Simulation summary

Calculations on an interstitial P atom just below the stepped (10-15) surface of ruthenium (1.0 P atoms/nm², most stable site 2.15 to 4.3 Å deep) with rev-vdW-DF2 (remark: metastable, as a structure with a displaced host atom lies over 1 eV lower) yield a largest displacement of a host atom of 0.36 Å and a strain energy of the host lattice of 3.18 eV.